Computed values

With transition-state theory on rev-vdW-DF2//r2SCAN+rVV10, we obtain for the reaction butanal → C4H8O* (in which the surface's O-Si bond parts) on amorphous SiO2 with 4.1×10¹⁴ OH/cm² (A = 1.45 nm², P = 10 Pa) (remark: this method missed its lab check on sticking probabilities; one patch of a glass that a learned potential made; the slab has a lower form; with estimated vibrations) an Arrhenius activation energy of the reaction from the adsorbed state at 250 °C of 1.89 eV, a base-10 logarithm of the unimolecular rate constant from the adsorbed state in s⁻¹ at 250 °C of -6.2, a log10(k_rev/s⁻¹) at 250 °C of -7.3 and a lg of the reactive collision probability at the surface at 250 °C of -14.3.
With transition-state theory on rev-vdW-DF2//r2SCAN+rVV10, we obtain for the reaction O-H* + MoO2(acac)2 → O-MoO2(acac)* + Hacac (MoO2(acac)2 = bis(acetylacetonato)dioxomolybdenum) on β-Si3N4(0001) with 6.0 OH/nm² and 6.0 NH/nm² (A = 1.50 nm², P = 10 Pa) (remark: this method missed its lab check on sticking probabilities; the slab has a lower form) an Arrhenius activation energy of the reaction from the adsorbed state at 250 °C of 0.70 eV, a base-10 logarithm of the unimolecular rate constant from the adsorbed state in s⁻¹ at 250 °C of 5.8, a log10(k_rev/s⁻¹) at 250 °C of 9.0 and a lg of the reactive collision probability at the surface at 250 °C of -3.0.